DFT results

HI adsorbed on amorphous SiO2 with 4.1 OH per nm², coverage 0.69 per nm², intact
functional: rev-vdW-DF2//r2SCAN+rVV10
remark: the same calculation in r2SCAN+rVV10 missed its lab check; one small patch, and a learned potential made the glass; the surface is metastable, as it has a lower form
adsorption energy (negative if bound): -0.41 eV

wurtzite AlN with Mg on 8.33% of the cation sites and Hf on 8.33% of the cation sites, (0001) film at 0% biaxial strain, one quasi-random Al40Mg4Hf4N48 cell
functional: GGA-PBEsol
remark: not checked against measurements
piezoelectrically stiffened longitudinal sound velocity along the c axis: 8.85 km/s

clean W(110) surface, reaction Hf(NMe2)4 → C8H23HfN4* + H* (by C-H scission; Hf(NMe2)4 = tetrakis(dimethylamido)hafnium) at a full inhibitor layer of ethanol (bound by EtOH → C2H5O* + ½ H2; 6.7 per nm²), 10 Pa gas pressure, 1.48 nm² cell
functional: transition-state theory on optB88-vdW//r2SCAN+rVV10
remark: not checked against measurements; an unconfirmed saddle; the inhibitors move aside, over an unknown barrier; with estimated vibrations
Arrhenius activation energy referenced to the adsorbed state at 250 °C: 2.18 eV
log10[k(250 °C)/s⁻¹] for the adsorbed precursor state reacting: -12.5
log10 of the probability of reaction per gas-surface collision at 250 °C: -23.8

m-hafnium oxide, (N_O + V_O) complex, lowest-energy structure taken separately for each charge
functional: HSE
remark: the supercell may bias an open shell's anisotropy; its two charges lie on unlike sites or axes; not checked against measurements
(0/-1) charge transition level above the VBM at -1.5% hydrostatic volume change: 4.445 eV
(0/-1) charge transition level above the VBM at +1.5% hydrostatic volume change: 4.408 eV
ε(0/-1) − E_VBM at -2% biaxial (001) strain: 4.548 eV
ε(0/-1) − E_VBM at +2% biaxial (001) strain: 4.347 eV
CTL (0/-1) referenced to the valence band edge at -1% strain, uniaxial loading along [100]: 4.471 eV
CTL (0/-1) referenced to the valence band edge at +1% strain, uniaxial loading along [100]: 4.379 eV